DFT results

r²SCAN run on MgSc2Pd3 (P4/mmm), at 10 GPa (remark: without LO-TO splitting) finished: highest optical phonon frequency at Γ = 323 cm^-1
PBEsol run on trigonal Pb2SrS3 (P-3m1) finished: second-order elastic constant C33 = 86.72 GPa, second-order elastic constant C44 = 47.47 GPa, Hill-averaged Poisson ratio = 0.267, v_L (polycrystal) = 3.987 km s⁻¹, shear sound speed (polycrystalline) = 2.249 km s⁻¹, Debye temperature from elastic wave velocities = 251.1 K
HSE06 run on tetragonal MgCd4Se5 (I-4m2), at the lattice parameters of MgCd4S5 finished: calculated minimum vertical band gap = 2.208 eV
PBEsol run on NaAg4Br5 (I4/mmm), -1.6% biaxial strain in the (001) plane (remark: without LO-TO splitting) finished: highest optical phonon frequency at Γ = 200 cm^-1